Simulation summary

compound; space group; system; theory; remark; result
non-crystalline In-Ga oxide of metal composition In:Ga = 1:2; -; "O atom (bonded to 1 In and 2 Ga; 3.05 Å from the defect) at an O vacancy holding two H (charge +2; as one H on metal and a hydroxyl; the missing O was bonded to 1 In and 2 Ga; nearest metals Ga at 1.9 Å, In at 2.2 Å, Ga at 2.5 Å, Ga at 2.8 Å and Ga at 3.6 Å)"; DFT (r2SCAN); "such values missed their lab check; a learned potential made the glass"; "¹⁷O quadrupolar coupling constant C_Q 4.83 MHz; EFG asymmetry parameter η 0.51"
interfacial Cr in the Cu(111)/N-TaN(0001) coincidence interface (N-terminated TaN, WC structure type); -; energetically preferred site, 0.66 nm² of interface per solute atom, 4:3 surface cells matched at 30°, mismatch strain of -0.6% and -0.6% taken up by TaN; DFT (r2SCAN); "an idealized interface, with no sites tried inside the TaN; the two sides sheared, so it depends on the coverage"; "distance from the Cr solute to the nearest N atom 1.93 angstrom; distance from the Cr solute to the nearest Cu atom 2.51 angstrom; Bader charge of solute Cr 1.22 e; m_Hirshfeld of the Cr solute 2.50 Bohr magnetons; Voronoi volume of the Cr solute 10.7 Å³"
Ni3Si; Pm-3m; Ru migration by the interstitial mechanism; PBEsol on r2SCAN geometries; not checked against measurements; true interstitial energy above the ground-state configuration on a host lattice site 1.05 eV
TiAlN₂; I4₁/amd, tetragonal; B bound to the N vacancy, B next to 3 Ti and 3 Al, including the vacancy's formation, B taken from α-rhombohedral B, removed N referred to the pure element; PBEsol on rescaled r2SCAN geometries; not checked against measurements; solution energy without ZPE correction 3.91 eV
C-on-N substitution close to the Al₂O₃/GaN(0001) heterointerface; -; 4.1 Å deep in GaN, interface 1, Ga-face (0001) GaN/Al₂O₃; HISS; "one site in one model; shallow levels aren't counted"; "thermodynamically stable charge state for EF at the GaN valence band maximum 1 e; stable charge state at the CBM of GaN -1 e"
bare Ir(111); -; "reaction Et* → CH2=CH2* + H* (ligand's decomposition on a metal; following C2H6 → Et* + H), 1.02 nm² cell"; r2SCAN+rVV10; -; "activation energy 0.45 eV; reverse activation barrier with an intermediate as starting state 0.60 eV"
grain boundary diffusion of B in bcc Mo along the Σ5(310)[001] symmetric tilt boundary; -; -; DFT-PBEsol; the same calculation in r2SCAN missed its lab check; energy of the segregated solute minus that at its most stable site in bulk Mo -3.41 eV
monoclinic ZrO₂; P2₁/c, monoclinic; chlorine-on-oxygen substitution next to an yttrium-on-zirconium substitution, lowest-energy configuration for each charge state; hybrid DFT (HSE06); not checked against measurements; "relaxation volume in charge state 0 9.7 Å³; biaxial strain coefficient of the formation energy, (001) plane, tensile strain positive, charge state q = 0 -356 meV/%; strain derivative of the defect formation energy under uniaxial tension along [100], charge state 0 -44 meV/%"
vacuum-separated Hf₀.₅Zr₀.₅O₂ (101) slab containing 6 cation planes and constructed from the tetragonal structure (space group P42/nmc); -; indexed on a 3.6 × 3.6 × 5.2 Å cell, Hf and Zr in alternate planes, with 2 H2O taken up on each face, doped with 1 Si for Hf per 45 Å² cell, dopants in the second cation layer at the face with the higher vacuum level before doping; r2SCAN+rVV10; this method missed its lab check; segregation energy, E(Si at this site) − E(Si at slab center) -0.403 eV per Si
amorphous SiO2 with 4.1 F per nm²; -; "etch step (*O)SiF3 + HF(g) + HF(g) → *OH + HF(g) + SiF4(g) (HF breaking the last Si-O back bond, with a second HF as the proton's relay; once the site has reacted with 2 HF), at the Si that starts bonded to F at 1.56, F at 1.57, F at 1.57 and O at 1.60 Å, whose 1.60 Å bond breaks, 1.45 nm² cell"; RPBE//r2SCAN+rVV10; "r2SCAN+rVV10 missed its lab check on barriers; one patch of a glass that a learned potential made; one site of one small amorphous model; the surface is metastable, as it has a lower form"; "barrier height ΔE‡ above the adsorbed pre-reaction complex 2.04 eV; barrier height relative to the separated reactants 1.41 eV; reverse activation energy relative to the adsorbed products 1.28 eV"
TaSi₂; P6₂22, hexagonal; freestanding [101̄0]-oriented nanowire, 0.97 nm in diameter,, modeled as a periodic Ta₁₄Si₂₈ cell of 42 atoms; PBEsol + non-self-consistent spin-orbit coupling on rescaled r2SCAN geometries; partly reconstructed from the ideal cut; Fermi-level DOS per atom 0.467 states/(eV atom)
the reaction C2H6* → C2H5* + H* on W(110); -; -; harmonic transition-state theory on RPBE//rev-vdW-DF2; -; "log10 of the reverse rate constant in s⁻¹ at 300 °C, per site at unit coverages 3.2; log10 of the reaction probability per gas-surface collision at 300 °C -10.8"